DFT results

Calculations on the reaction Ru(EtCp)2 → C14H17Ru* + H* (by C-H scission; Ru(EtCp)2 = bis(ethylcyclopentadienyl)ruthenium) at a full inhibitor layer of bis(dimethylamino)dimethylsilane (bound by SiMe2(NMe2)2 + H* → SiC4H12N* + C2H7N; 2.0 per nm²), less one molecule per cell, on amorphous MoO3, OH coverage 4.1 nm⁻² (native MoOx model) (1.46 nm² supercell) with HSE06-D3(BJ)//r2SCAN+rVV10 (remark: not checked against measurements; one patch of a glass that a learned potential made) yield an adsorbed-product state energy with respect to the isolated reactants of -0.87 eV.
Calculations on the reaction Mo(MeCp)(CO)(NO)* + H2 → MoH(CO)(NO)* + MeCpH on AlN(0001), with NH2 on three in four of the top Al atoms and NH3 on the rest, carrying the product of Mo(MeCp)(CO)2(NO) → Mo(MeCp)(CO)(NO)* + CO (1.00 nm² supercell) with optB88-vdW//r2SCAN+rVV10 (remark: not checked against measurements; other bonds change too; the polar slab has an unscreened field; the reference surface relaxed to a lower form) yield an adsorbed-product state energy with respect to the isolated reactants of 0.97 eV and a ΔE_des (gaseous product) of 0.86 eV.